First-principles data

* Al3SiO6F (R3m): DFT (r2SCAN) E_f -3.10 eV per atom
* K2Ru3BeP4 (C222, No. 21): r2SCAN+rVV10 E_f -0.57 eV per atom
* Ni3N (R-3c, No. 167): DFT (r2SCAN) E_f 0.04 eV per atom; vs measured: Ni3N (P6322): formation enthalpy = 0.85 kJ/mol (298 K)
* Li2CuHfO4 (C2/m, No. 12): DFT (r2SCAN) E_f -2.40 eV per atom
* CaZrSe2 (P6_3/mmc, No. 194): hybrid DFT (HSE06) E_f -1.71 eV per atom
* Cs2BaOsO6 (Fm-3m, No. 225): DFT (r2SCAN) E_f -1.82 eV per atom
* LiCuAu2 (P4/mmm): DFT (r2SCAN) E_f -0.32 eV per atom
* CaSnS2 (R-3m, No. 166): vdW-DF-cx E_f -1.34 eV per atom
* Li3SbS4 (I-43m, No. 217): hybrid DFT (HSE06) E_f -0.79 eV per atom
* RbTlTe (F-43m, No. 216): r2SCAN+rVV10 E_f -0.68 eV per atom
* AsOBr (C2, No. 5): r2SCAN+D4 E_f -0.88 eV per atom
* rhombohedral NaN3: DFT (PBE) E_f -0.07 eV per atom; vs measured: formation enthalpy = 21.7 kJ/mol (298.15 K)
* MnAs2S4 (Ibam): r2SCAN+rVV10 E_f -0.36 eV per atom
* Cs2TeF6 (P3m1, No. 156): DFT (r2SCAN) E_f -2.65 eV per atom
* TiRhIr (Pnma, No. 62): DFT (r2SCAN) E_f -0.77 eV per atom
* BaLaMnFeO6 (F-43m, No. 216): DFT (r2SCAN) E_f -2.67 eV per atom